- TaZr2 in Cmmm: r2SCAN+D3(BJ) DOS within ~0.2 eV of EF 1.669 states/eV per atom
- Hf2PS2 in R-3m: HSE06+D3(BJ) DOS within ~0.2 eV of EF 0.255 states/eV per atom
- YbNi2Si2 in I4/mmm, -1.5% biaxial strain in the (100) plane: DFT-PBEsol DOS within ~0.2 eV of EF 1.379 states/eV per atom, E_strained − E_unstrained 4.885 meV/atom, mean in-plane normal stress in the tension-positive convention -3.781 GPa
- NiAgGaAl in F-43m: HSE12s DOS within ~0.2 eV of EF 0.180 states/eV per atom, average band velocity magnitude at EF 14.06 10⁵ m/s
- Pd5AuAg2 in P2/m: DFT (LDA) DOS within ~0.2 eV of EF 1.048 states/eV per atom
- Ba2Zn4Bi3P in C222: hybrid DFT (HSE06) (remark: doubtful) DOS within ~0.2 eV of EF 0.209 states/eV per atom
- TaTiSi2As2 in P4mm: HISS DOS within ~0.2 eV of EF 0.221 states/eV per atom
- NbAu4 in I4/m: TM DOS within ~0.2 eV of EF 0.939 states/eV per atom
- ZnRhIn2 in P4/mmm: DFT (LDA) DOS within ~0.2 eV of EF 0.352 states/eV per atom, average band velocity magnitude at EF 6.747 10⁵ m/s
- PtTe in R3m: HISS DOS within ~0.2 eV of EF 0.328 states/eV per atom
- TaMoCuPt in Pmmm: r2SCAN+SOC DOS within ~0.2 eV of EF 0.859 states/eV per atom, average band velocity magnitude at EF 3.827 10⁵ m/s
- WSi3C4 in Amm2, -3% biaxial strain in the (001) plane: hybrid DFT (HSE06) DOS within ~0.2 eV of EF 0.119 states/eV per atom, E_strained − E_unstrained 25.02 meV/atom, mean in-plane normal stress in the tension-positive convention -12.57 GPa
- HfTiSi in I4/mmm: optB88-vdW DOS within ~0.2 eV of EF 0.903 states/eV per atom
- MoPd3 in I4/mmm: AM05 DOS within ~0.2 eV of EF 0.754 states/eV per atom, average band velocity magnitude at EF 3.818 10⁵ m/s
- AgCuGa in P-6m2: r2SCAN+D3(BJ) DOS within ~0.2 eV of EF 0.258 states/eV per atom, average band velocity magnitude at EF 9.925 10⁵ m/s
- V2MoIr in Fm-3m: hybrid DFT (HSE06) DOS within ~0.2 eV of EF 0.838 states/eV per atom, G_VRH 132.2 GPa, VRH Young's modulus 343.6 GPa, C11 477.9 GPa, C12 189.9 GPa, C44 124.9 GPa
- AgIn2NiBiSb in C2, at 8 GPa: DFT-PBEsol DOS within ~0.2 eV of EF 0.435 states/eV per atom
- NiCuAl in Cmcm, +2.4% biaxial strain in the (010) plane, other dimensions held: DFT-PBEsol DOS within ~0.2 eV of EF 0.310 states/eV per atom, E_strained − E_unstrained 15.35 meV/atom, mean in-plane normal stress in the tension-positive convention 8.252 GPa
- HfCoNiSi3 in R3m, at 2 GPa: DFT (LDA) DOS within ~0.2 eV of EF 0.350 states/eV per atom
- MgTi2Pt2 in Immm, on the lattice of MgSc2Pt2: WC DOS within ~0.2 eV of EF 1.073 states/eV per atom, degree of spin polarisation around EF 21.28 %, largest local spin magnetic moment μ_spin 0.388 Bohr magnetons
- rock-salt InSe in Fm-3m, +1.5% biaxial strain in the (001) plane: TPSS DOS within ~0.2 eV of EF 0.490 states/eV per atom, average band velocity magnitude at EF 8.208 10⁵ m/s
- Ti2Pt2Ni2InAl in P-4m2, +1% uniaxial strain along [001], other dimensions held: r2SCAN+rVV10 DOS within ~0.2 eV of EF 0.767 states/eV per atom
- Ca3In2Sn in Cmmm: DFT-PBEsol (remark: doubtful) DOS within ~0.2 eV of EF 0.350 states/eV per atom
- Ga4N2PAs in P3m1: hybrid DFT (HSE06) DOS within ~0.2 eV of EF 0.046 states/eV per atom